CuMgS₂O₈ in P2₁/c
functional: r2SCAN+U
cell volume per atom: 11.5 Å^3/atom

SiB₄O₈ in Cc
functional: DFT-r2SCAN
cell volume per atom: 9.0 Å^3/atom

HfRb₂O₃ in P2₁
functional: r2SCAN0
cell volume per atom: 21.5 Å^3/atom

SnGa₂ZnCs₄Te₈ in Cc
functional: DFT-r2SCAN
cell volume per atom: 41.2 Å^3/atom

Nb₃ZrN₄ in P6̄m2
functional: DFT-r2SCAN
cell volume per atom: 11.2 Å^3/atom

AlCu₈Ni₂ in I4/mmm
functional: DFT-r2SCAN
cell volume per atom: 11.4 Å^3/atom

Ti2TaVC4 in P63/mmc
functional: DFT-r2SCAN
cell volume per atom: 10.1 Å^3/atom

AlGaB₂As₄ in I4̄
functional: DFT-r2SCAN
cell volume per atom: 17.8 Å^3/atom

NpLaO₄ in P4/mmm
functional: r2SCAN+U
cell volume per atom: 13.8 Å^3/atom

IrRh₂ in P6₃/mmc
functional: DFT-r2SCAN
cell volume per atom: 13.9 Å^3/atom

BeMoNb₄Si₂ in I4/mcm
functional: DFT-r2SCAN
cell volume per atom: 15.2 Å^3/atom

WTa₂Ti in F4̄3m
functional: DFT-r2SCAN
cell volume per atom: 17.0 Å^3/atom

Zn₂AsN₃ in Imm2
functional: DFT-r2SCAN
cell volume per atom: 11.5 Å^3/atom

BePt₆RhTiSi in Cmmm
functional: DFT-r2SCAN
cell volume per atom: 14.3 Å^3/atom

Ti2InN in P63/mmc
functional: DFT-r2SCAN
cell volume per atom: 14.3 Å^3/atom

AlGeO3 in P-3
functional: DFT-HSE06
cell volume per atom: 11.5 Å^3/atom

CdBaOS in P6₃mc
functional: DFT-r2SCAN
cell volume per atom: 23.9 Å^3/atom

Y₂ON in I4₁/amd
functional: DFT-r2SCAN
cell volume per atom: 14.2 Å^3/atom

Li17Mg5Pd7Ge7Te4 in R3m
functional: r2SCAN+rVV10
cell volume per atom: 16.4 Å^3/atom

Ta₂Bi₄PbO₁₁Te in P2₁
functional: DFT-r2SCAN
cell volume per atom: 16.0 Å^3/atom

YGeTe₃ in Cmc2₁
functional: r2SCAN+rVV10
cell volume per atom: 34.1 Å^3/atom

CoFeB in Fmmm
functional: DFT-r2SCAN
cell volume per atom: 8.8 Å^3/atom

RuRe₂B in Cmcm
functional: DFT-r2SCAN
cell volume per atom: 12.1 Å^3/atom

Al₃LiSiSb₂ in P3m1
functional: DFT-r2SCAN
cell volume per atom: 24.1 Å^3/atom